Computed values

Formula & Space group & Method & Result \\
\hline
FeMg$_{2}$Rh$_{4}$Ti & P4/mmm & r²SCAN & Ti 3d orbital occupancy per atom 2.7; DOS-weighted average of E − E$_{F}$ over occupied Ti 3d states -2.54 eV; Fe 3d orbital occupancy per atom 6.4; DOS-weighted average of E − E$_{F}$ over occupied Fe 3d states -3.72 eV; Rh 4d orbital occupancy per atom 8.6; DOS-weighted average of E − E$_{F}$ over occupied Rh 4d states -2.57 eV \\
Mg2ZnAl2 & C2/c & r²SCAN & Zn 3d orbital occupancy per atom 9.9; DOS-weighted average of E − E$_{F}$ over occupied Zn 3d states -8.28 eV; Al 3p orbital occupancy per atom 2.9; DOS-weighted average of E − E$_{F}$ over occupied Al 3p states -3.49 eV \\
La$_{3}$Si$_{3}$Zn & Imm2 & r²SCAN & Si 3p orbital occupancy per atom 3.0; DOS-weighted average of E − E$_{F}$ over occupied Si 3p states -2.59 eV \\
Br$_{8}$MgTl$_{2}$ & C2/c & r²SCAN+rVV10 & Tl 6s orbital occupancy per atom 1.2; occupied Tl 6s band centre relative to the VBM -5.92 eV; Tl 6p orbital occupancy per atom 1.4; Br 4p orbital occupancy per atom 5.4; occupied Br 4p band centre relative to the VBM -1.45 eV \\
AgAuK$_{2}$O$_{4}$ & Amm2 & r²SCAN & O 2p orbital occupancy per atom 5.0; occupied O 2p band centre relative to the VBM -2.52 eV \\
C$_{18}$H$_{20}$N$_{8}$O$_{2}$Pt & P$\bar{1}$ & r²SCAN+rVV10 & N 2p orbital occupancy per atom 3.6; occupied N 2p band centre relative to the VBM -3.77 eV; H 1s orbital occupancy per atom 0.6; occupied H 1s band centre relative to the VBM -5.82 eV \\
Bi$_{4}$Ce$_{3}$Pd$_{3}$ & I$\bar{4}$3d & r²SCAN+rVV10 & Ce 5d orbital occupancy per atom 2.2; DOS-weighted average of E − E$_{F}$ over occupied Ce 5d states -2.10 eV; Ce 4f orbital occupancy per atom 1.1; DOS-weighted average of E − E$_{F}$ over occupied Ce 4f states -0.39 eV; Pd 4d orbital occupancy per atom 9.3; DOS-weighted average of E − E$_{F}$ over occupied Pd 4d states -3.15 eV \\
Au$_{3}$EuIn$_{3}$ & Pmmn & r²SCAN & Eu 5d orbital occupancy per atom 1.5; DOS-weighted average of E − E$_{F}$ over occupied Eu 5d states -3.21 eV; Eu 4f orbital occupancy per atom 6.9; DOS-weighted average of E − E$_{F}$ over occupied Eu 4f states -0.37 eV; Au 5d orbital occupancy per atom 9.6; DOS-weighted average of E − E$_{F}$ over occupied Au 5d states -4.92 eV \\
C$_{8}$H$_{12}$Br$_{4}$CuN$_{6}$ & P2$_{1}$/c & r²SCAN+rVV10 & H 1s orbital occupancy per atom 0.5; occupied H 1s band centre relative to the VBM -7.35 eV; Br 4p orbital occupancy per atom 5.6; occupied Br 4p band centre relative to the VBM -1.61 eV \\
LiHg2IO6 & R-3 & r²SCAN & Hg 5d orbital occupancy per atom 9.9; occupied Hg 5d band centre relative to the VBM -4.81 eV; I 5p orbital occupancy per atom 1.4; occupied I 5p band centre relative to the VBM -6.34 eV; O 2p orbital occupancy per atom 5.0; occupied O 2p band centre relative to the VBM -2.62 eV \\
La$_{8}$Mg$_{2}$Y & C2/m & r²SCAN & La 5d orbital occupancy per atom 2.4; DOS-weighted average of E − E$_{F}$ over occupied La 5d states -0.93 eV; La 4f orbital occupancy per atom 0.1; DOS-weighted average of E − E$_{F}$ over occupied La 4f states -0.57 eV; Y 4d orbital occupancy per atom 1.7; DOS-weighted average of E − E$_{F}$ over occupied Y 4d states -0.85 eV \\
Ag$_{3}$C$_{6}$CoN$_{6}$ & P$\bar{3}$1m & r²SCAN & N 2p orbital occupancy per atom 3.7; occupied N 2p band centre relative to the VBM -3.64 eV \\
TiPd5Cu2 & I4/mmm & r²SCAN & Ti 3d orbital occupancy per atom 2.6; DOS-weighted average of E − E$_{F}$ over occupied Ti 3d states -2.77 eV; Pd 4d orbital occupancy per atom 9.3; DOS-weighted average of E − E$_{F}$ over occupied Pd 4d states -3.19 eV; Cu 3d orbital occupancy per atom 9.8; DOS-weighted average of E − E$_{F}$ over occupied Cu 3d states -2.36 eV \\
Al$_{3}$La$_{2}$Pt$_{5}$ & Ibam & r²SCAN & La 5d orbital occupancy per atom 2.1; DOS-weighted average of E − E$_{F}$ over occupied La 5d states -2.93 eV; La 4f orbital occupancy per atom 0.2; DOS-weighted average of E − E$_{F}$ over occupied La 4f states -2.33 eV; Pt 5d orbital occupancy per atom 9.0; DOS-weighted average of E − E$_{F}$ over occupied Pt 5d states -3.72 eV \\
Cd$_{4}$Pd$_{13}$Pr$_{6}$ & Im$\bar{3}$m & r²SCAN & Pr 5d orbital occupancy per atom 2.2; DOS-weighted average of E − E$_{F}$ over occupied Pr 5d states -2.53 eV; Pd 4d orbital occupancy per atom 9.4; DOS-weighted average of E − E$_{F}$ over occupied Pd 4d states -3.03 eV; Cd 4d orbital occupancy per atom 9.9; DOS-weighted average of E − E$_{F}$ over occupied Cd 4d states -9.11 eV \\
K6Au2I3Cl & C2/m & r²SCAN+rVV10 & K 3p orbital occupancy per atom 6.0; occupied K 3p band centre relative to the VBM -12.53 eV; Au 5d orbital occupancy per atom 9.9; occupied Au 5d band centre relative to the VBM -1.10 eV; I 5p orbital occupancy per atom 5.7; occupied I 5p band centre relative to the VBM -0.91 eV \\
C$_{7}$H$_{5}$CuN$_{3}$O$_{2}$ & Pnma & r²SCAN+rVV10 & N 2p orbital occupancy per atom 3.2; occupied N 2p band centre relative to the VBM -5.12 eV; H 1s orbital occupancy per atom 0.7; occupied H 1s band centre relative to the VBM -5.79 eV \\
Ni$_{5}$Zn & C2/m & r²SCAN & Ni 3d orbital occupancy per atom 8.9; DOS-weighted average of E − E$_{F}$ over occupied Ni 3d states -2.14 eV; Zn 3d orbital occupancy per atom 10; DOS-weighted average of E − E$_{F}$ over occupied Zn 3d states -7.55 eV \\
AuLaY & Amm2 & r²SCAN & La 5d orbital occupancy per atom 2.3; DOS-weighted average of E − E$_{F}$ over occupied La 5d states -1.49 eV; La 4f orbital occupancy per atom 0.1; DOS-weighted average of E − E$_{F}$ over occupied La 4f states -1.51 eV; Y 4d orbital occupancy per atom 2.0; DOS-weighted average of E − E$_{F}$ over occupied Y 4d states -1.57 eV \\
Al$_{2}$Fe$_{15}$Y$_{2}$ & R$\bar{3}$m & r²SCAN & Y 4d orbital occupancy per atom 2.3; DOS-weighted average of E − E$_{F}$ over occupied Y 4d states -2.12 eV; Fe 3d orbital occupancy per atom 6.7; DOS-weighted average of E − E$_{F}$ over occupied Fe 3d states -2.45 eV; Al 3p orbital occupancy per atom 2.6; DOS-weighted average of E − E$_{F}$ over occupied Al 3p states -3.77 eV \\
AlB$_{8}$Nb$_{2}$Ta & P6/mmm & r²SCAN & Ta 5d orbital occupancy per atom 3.9; DOS-weighted average of E − E$_{F}$ over occupied Ta 5d states -5.06 eV; Nb 4d orbital occupancy per atom 4.1; DOS-weighted average of E − E$_{F}$ over occupied Nb 4d states -4.19 eV; Al 3p orbital occupancy per atom 1.4; DOS-weighted average of E − E$_{F}$ over occupied Al 3p states -8.72 eV \\
VMn3Ir12 & P4/mmm & r²SCAN & V 3d orbital occupancy per atom 3.8; DOS-weighted average of E − E$_{F}$ over occupied V 3d states -2.63 eV; Mn 3d orbital occupancy per atom 5.6; DOS-weighted average of E − E$_{F}$ over occupied Mn 3d states -2.85 eV; Ir 5d orbital occupancy per atom 7.9; DOS-weighted average of E − E$_{F}$ over occupied Ir 5d states -3.54 eV \\
PtAu4 & I4/m & r²SCAN & Pt 5d orbital occupancy per atom 9.3; DOS-weighted average of E − E$_{F}$ over occupied Pt 5d states -2.37 eV; Au 5d orbital occupancy per atom 9.7; DOS-weighted average of E − E$_{F}$ over occupied Au 5d states -4.27 eV \\
BaAu5In & R-3m & r²SCAN & Ba 5p orbital occupancy per atom 6.0; DOS-weighted average of E − E$_{F}$ over occupied Ba 5p states -13.63 eV; Au 5d orbital occupancy per atom 9.7; DOS-weighted average of E − E$_{F}$ over occupied Au 5d states -4.49 eV; In 5s orbital occupancy per atom 1.5; DOS-weighted average of E − E$_{F}$ over occupied In 5s states -5.50 eV \\
Ac$_{2}$CN$_{2}$Se$_{2}$ & C2/m & r²SCAN & Ac 6d orbital occupancy per atom 1.5; occupied Ac 6d band centre relative to the VBM -2.68 eV; Ac 5f orbital occupancy per atom 0.4; occupied Ac 5f band centre relative to the VBM -2.21 eV; C 2p orbital occupancy per atom 1.9; occupied C 2p band centre relative to the VBM -5.27 eV \\
BiBr$_{4}$Cs & P2$_{1}$/c & r²SCAN+rVV10 & Cs 5p orbital occupancy per atom 6.0; occupied Cs 5p band centre relative to the VBM -6.77 eV; Bi 6s orbital occupancy per atom 2.0; occupied Bi 6s band centre relative to the VBM -9.58 eV; Bi 6p orbital occupancy per atom 2.0; Br 4p orbital occupancy per atom 5.5 \\
CuNaTe$_{2}$Tl$_{2}$ & Ibam & r²SCAN+rVV10 & Tl 6s orbital occupancy per atom 1.9; occupied Tl 6s band centre relative to the VBM -5.20 eV; Tl 6p orbital occupancy per atom 1.2; Cu 3d orbital occupancy per atom 9.8; occupied Cu 3d band centre relative to the VBM -1.81 eV; Te 5s orbital occupancy per atom 1.8 \\
Ca$_{3}$N$_{4}$W & Pmn2$_{1}$ & r²SCAN & W 5d orbital occupancy per atom 3.5; occupied W 5d band centre relative to the VBM -3.03 eV; N 2p orbital occupancy per atom 4.5; occupied N 2p band centre relative to the VBM -1.63 eV \\
Ni3Cu & Pmmm & r²SCAN & Ni 3d orbital occupancy per atom 8.8; DOS-weighted average of E − E$_{F}$ over occupied Ni 3d states -2.13 eV; Cu 3d orbital occupancy per atom 9.7; DOS-weighted average of E − E$_{F}$ over occupied Cu 3d states -3.10 eV \\
CsNbO3 & P-1 & r²SCAN & Cs 5p orbital occupancy per atom 5.9; occupied Cs 5p band centre relative to the VBM -6.61 eV; Nb 4d orbital occupancy per atom 2.6; occupied Nb 4d band centre relative to the VBM -3.03 eV; O 2p orbital occupancy per atom 4.9; occupied O 2p band centre relative to the VBM -1.75 eV \\
ordered NaI$_{0.2}$Cl$_{0.8}$ & I4/m & r²SCAN+rVV10 & I 5p orbital occupancy per atom 5.7; occupied I 5p band centre relative to the VBM -0.42 eV; Cl 3p orbital occupancy per atom 5.8; occupied Cl 3p band centre relative to the VBM -1.41 eV \\
ILi$_{2}$O$_{6}$Tl & R3 & r²SCAN & O 2p orbital occupancy per atom 5.0; occupied O 2p band centre relative to the VBM -2.15 eV \\